Simulation summary

Within HSE06, Sn2Au (Fm-3m) is found to have a near-Fermi-level density of states (DOS, window half-width ≈ 0.4 eV) of 0.420 states/eV per atom.
Pt2Ag3Ti3 (R-3m) (superlattice with 2/2 periodicity) was studied in PET-MAD-S 1.6 (machine-learned potential), where its mean atomic volume equals 16 Å^3/atom.
Within optPBE-vdW, CdI2-type VTe2 is found to have a near-Fermi-level density of states (DOS, window half-width ≈ 0.4 eV) of 0.865 states/eV per atom, a spin polarisation of the electronic states near the Fermi level of 28.75 % and a max. atomic spin moment m_s of 0.912 μB.
Within HSE06, CuNi5Sb2 (R-3m) is found to have a mean atomic volume of 13 Å^3/atom.
A nanosheet of LuOBr (bilayer, one layer rotated by 180°, Br directly above O) was studied in rVV10, where its electron affinity χ equals 3.5 eV.
V4MoWMnFe (Pmm2) (1 + 1 superlattice) was studied in r²SCAN (remark: doubtful: the cells may be in different spin or electronic states, so their differences needn't come from the stated change), where its near-Fermi-level density of states (DOS, window half-width ≈ 0.4 eV) equals 0.614 states/eV per atom.
Cr2Ir2CoNi (Pm) (1 + 1 superlattice) was studied in r²SCAN, where its density equals 14.06 g cm⁻³, its avg. NN distance r_NN equals 2.504 Å, its a-axis length equals 4.453 Å, its unit-cell edge length b equals 4.130 Å, its lattice parameter c equals 4.479 Å and its interaxial angle β in the conventional cell equals 119.7 degrees.
Within r²SCAN, ordered Zn0.5Cd0.5As2 (F222) (superlattice with 1/1 periodicity) is found to have a Voigt–Reuss–Hill shear modulus of 27.14 GPa, an E_Hill of 68.82 GPa, a highest zone-center phonon frequency of the computed cell of 262.5 1/cm, a Poisson's ratio ν_H in the Hill approximation of 0.268, a longitudinal sound velocity v_l (polycrystalline) of 3.886 km/s and a shear sound speed (polycrystalline) of 2.187 km/s.